Calculated properties

Task: estimate the r2SCAN molecular dynamics result for a recoiling O atom in MgO (space group Fm-3m) (bonded to 6 Mg, 184-atom cell at 0 K, kicked about 3° off [111], 53° from pointing at a bonded neighbour, on a line that passes 0.2 Å from the Mg atom 3.6 Å ahead, one trajectory after a recoil of 67.5 eV).
Answer: PKA displacement at t = 2.76 fs 0.78 angstrom, PKA displacement at t = 3.96 fs 1.11 angstrom, PKA displacement at t = 5.61 fs 1.55 angstrom, PKA displacement at t = 8.2 fs 2.19 angstrom, PKA displacement at t = 12.21 fs 2.82 angstrom and PKA displacement at t = 18.66 fs 2.79 angstrom

Task: estimate the HSE06-D3(BJ)//r2SCAN+rVV10 result for the reaction O-SiMe2(NMe2)* + O3 → O-SiMe(NMe2)(CH2-OOOH)* (oxidant's insertion; following O-H* + SiMe2(NMe2)2 → O-SiMe2(NMe2)* + HNMe2; the grafted Si is bonded to one O of the surface) on silanol-terminated SiO2(101) in the α-cristobalite structure, αOH = 4.9 OH/nm² (single silanols only) (surface cell area 1.63 nm²) (remark: not checked against measurements; an electron probably moves on adsorption; the surface has already gained unpaired spins).
Answer: reactant adsorption energy (negative if bound) -0.21 eV

Task: estimate the LAK on r2SCAN geometries result for an O atom (neighbours Zn at 2.03 Å (which has 4 O), In at 2.12 Å (6 O), Zn at 2.16 Å (5 O), In at 2.20 Å (5 O); H at 2.27 Å; 2.27 Å from the defect) at interstitial H (charge 0; as H on metal; nearest metals Zn at 1.8 Å, Zn at 1.9 Å, In at 2.1 Å, Zn at 2.1 Å and In at 3.2 Å) in amorphous phase of In-Ga-Zn-O with 5:1:6 cation stoichiometry (remark: a learned potential made the glass; the structure isn't a minimum in HSE06; this form is never the stable one in HSE06).
Answer: ¹⁷O isotropic hyperfine coupling constant -35.0 MHz, ¹⁷O hyperfine principal value (smallest in magnitude) -14.4 MHz, ¹⁷O HFC tensor principal value of intermediate magnitude -14.7 MHz and principal ¹⁷O HFCC (largest in magnitude) -76.0 MHz

Q: What does transition-state theory on r2SCAN on r2SCAN+rVV10 geometries give for one Xe atom in carbon-doped oxide (SiCOH) with two CH3 for every three Si (amorphous Si27C18O45H54 model) (remark: not checked against measurements; the glass is a bond-switching model; uncertain by an order of magnitude or more; a real film may be far more permeable; in some cells the top is approximate, as no saddle converged, or one of the path's saddles is unconfirmed, so the barrier may be too low, or a lower path may be missing)?
A: The decadic logarithm of the gas permeability coefficient in mol/(m s Pa), low-concentration limit, 25 °C, median of 5 model cells is -27.0, the decadic logarithm of the gas permeability coefficient in mol/(m s Pa), low-concentration limit, 200 °C, median of 5 model cells is -22.2 and the decadic logarithm of the gas permeability coefficient in mol/(m s Pa), low-concentration limit, 400 °C, median of 5 model cells is -19.7.

Q: What does r2SCAN+rVV10 give for a C atom (in C5H8O2; bonded to 3 H and C; one of 2 alike) of reacted acetylacetone (enol) (inserted into a surface Si-Si bond) on NH2/H-terminated Si(100)-(2×1) (one of each per dimer, all NH2 on the same side of the dimer row) (surface coverage 0.85 nm⁻²) (remark: other products may be lower)?
A: The d_C-H is 1.09 angstrom, the length of the C–C bond is 1.49 angstrom and the height above the topmost non-hydrogen atom of the adsorbate-free surface is 2.3 angstrom.

Task: estimate the detailed balance with unit sticking on optB88-vdW//rev-vdW-DF2 result for CH3C(CH2)OH adsorbed on Ir(211) (remark: the same calculation in rev-vdW-DF2 missed its lab check on binding energies).
Answer: desorption rate constant at 200 °C, log10(k/s⁻¹) -3.5, desorption rate constant at 300 °C, log10(k/s⁻¹) 0.2 and desorption rate constant at 400 °C, log10(k/s⁻¹) 2.8

Task: estimate the PBEsol result for the Σ51 (772)[1-10] symmetric tilt grain boundary in bcc Mo (remark: the same calculation in r2SCAN missed its lab check).
Answer: excess energy of the grain boundary per unit area 1.990 J/m^2

Task: estimate the rev-vdW-DF2 result for the conversion of Al(N(CH3)2)3 and TaI5 into Al(N(CH3)2)3I and TaI4 (all adsorbed) on the aluminum-terminated (110) face of Al3Ta (remark: this method missed its lab check).
Answer: ETS − EIS, with the reactants adsorbed separately as the initial state 1.01 eV

Q: What does PW6B95-D3(BJ)//ωB97X-D3(BJ) give for the gas-phase reaction Al(CH3)3 + HOSiH2OSiH2OH → Al(OSiH2OSiH2OH)(CH3)2 + CH4 (path: proton relay through the neighboring OH; second reactant: a molecular model of a pair of neighbouring silanols; surface modeled: silica) (remark: not checked against measurements; the direct proton transfer may be lower)?
A: The enthalpy barrier at 298 K with respect to the free reactants on the singlet potential energy surface is -34.8 kJ mol⁻¹.

Q: What does LAK on r2SCAN geometries give for an In atom (bonded to 6 O at 2.10 to 2.61 Å) in amorphous phase of In-Ga-Zn-O with 2:1:3 cation stoichiometry (defect-free quenched configuration #1) (remark: such values missed their lab check, which had only other elements; a learned potential made the glass; the sign means little, as η is near 1)?
A: The quadrupole coupling constant C_Q of ¹¹⁵In is -145 MHz.

Task: estimate the r2SCAN+rVV10 result for one N2 molecule in Al2SiO5 with an amorphous structure (guest in the most stable position of one cell, its centre 2.6 Å from the nearest atom of the empty glass, nearest guest–host pair N–O at 2.67 Å) (remark: not checked against measurements; a learned potential made the glass).
Answer: dissolution energy (referenced to the free gas, negative if favorable) 0.07 eV and zero-point energy (ZPE) contribution to the energy of solution 0.05 eV

Task: estimate the r2SCAN+rVV10//rev-vdW-DF2 result for Ru(CH2CHCH2)(CH2CCH2) adsorbed on Ru(0001) (remark: the same calculation in rev-vdW-DF2 missed its lab check).
Answer: formation energy w.r.t. Ru(s) + CH4(g) + H2(g) 5.26 eV

Task: estimate the r2SCAN result for S substituting for Ni at the Σ3 (112)[1-10] symmetric tilt grain boundary in CsCl-type NiAl (substituting for Ni 1.7 Å from the boundary plane, one solute atom per 0.80 nm²) (remark: not checked against measurements).
Answer: E_seg relative to a substitutional site in bulk NiAl (negative if bound) 0.03 eV

Task: estimate the HSE06 result for polar orthorhombic (Pca21) HfO2 with Gd on 3.12% of the cation sites and F on 1.56% of the anion sites (stress-free, one quasi-random Hf31GdO63F cell) (remark: not checked against measurements).
Answer: orientationally averaged ε∞ 4.38

Q: What does RPBE//PBE0-D3(BJ) give for the gas-phase reaction CH3CHCHCCH → CH2CHCHCCH + H?
A: The ΔH_rxn at 298 K is 314.1 kJ mol⁻¹.

Task: estimate the RPBE//r2SCAN+rVV10 result for the reaction Al(CO)* + CO(g) → Al(CO)2* at the added Al atom (originally bonded to 5 F) on α-AlF3 (01-12) surface with one additional AlF3 unit on it (surface unit cell of 1.92 nm²) (remark: not checked against measurements; a state may be metastable).
Answer: ΔE_uptake of the ligand 0.49 eV

Task: estimate the r2SCAN+rVV10 result for a free-standing (010) film of 5 cation layers cut from monoclinic (P21/c) HfO2 (bare) (remark: not checked against measurements; it may have no barrier to the lower form; only metastable).
Answer: average metal–oxygen bond distance for O bonded to 2 cations on the side with the higher vacuum level 1.98 angstrom, avg. O Bader charge (bound to 2 cations, higher-E_vac face) -1.24 e, average metal–oxygen bond distance for O bonded to 4 cations on the side with the higher vacuum level 2.21 angstrom and avg. O Bader charge (bound to 4 cations, higher-E_vac face) -1.37 e

Q: What does r2SCAN+rVV10//rev-vdW-DF2 give for splitting of chemisorbed SiClI3 into adsorbed SiI3 and a chlorine adatom on Si-terminated NiSi2(111) (remark: not checked against measurements)?
A: The ΔE of reaction with adsorbates at infinite separation is -1.34 eV.

Q: What does HSE06 give for a C self-interstitial neighboring a C self-interstitial (C_i–C_i) in diamond (C) (ground-state structure at each charge state q) (remark: a charge isn't stable at this strain)?
A: The Ev-referenced +1/0 charge-state transition energy at -2% biaxial strain in the (001) plane, most favourable orientation is -0.374 eV and the Ev-referenced +1/0 charge-state transition energy at +2% biaxial strain in the (001) plane, most favourable orientation is -0.372 eV.

Task: estimate the r2SCAN-D4//ωB97X-D3(BJ) result for the gas-phase ion-pair formation e⁻ + OsCp2 → OsCp⁺ + Cp⁻ + e⁻ (remark: not checked against measurements).
Answer: thermodynamic energy threshold E_thr at 0 K 11.05 eV

Task: estimate the r2SCAN+rVV10 result for monoclinic Hf0.5Zr0.5O2, space group P21/c, doped with calcium (3.12% of cation sites) and containing 1.56% compensating oxygen vacancies (Zr16Hf15CaO63 SQS supercell, one configuration, matched to the polar phase's (001) plane at -2% biaxial strain, own lowest-energy orientation).
Answer: Z*(Ca), mean 2.57 e, Z*(Hf), mean 5.16 e, Z*(Zr), mean 5.24 e and Z*(O), mean -2.60 e

Q: What does HSE06 (relaxed in HSE06) give for a single H substituting for one O in amorphous In–Ga oxide of composition In:Ga = 2:1 (mean across sites, EF at CBM, reservoirs ½O2 and ½H2) (remark: a learned potential made the glass; not checked against measurements)?
A: The E^f (q = +1) is 2.92 eV.

Q: What does RPBE on r2SCAN geometries give for vacancy-mediated migration of W in TiSi2 (space group Fddd, No. 70) (substitutional on the Ti site, paired with V_Ti, lattice parameters a < b < c) (remark: not checked against measurements)?
A: The vacancy–solute binding energy, positive for attraction is 0.11 eV.

Q: What does rev-vdW-DF2 give for Ti(N(CH3)2)3 adsorbed on Si-terminated TiSi(210) (axes b < c < a) (remark: this method missed its lab check)?
A: The formation energy taking Ti(s), CH4(g), NH3(g) and H2(g) as the reference states is 1.94 eV.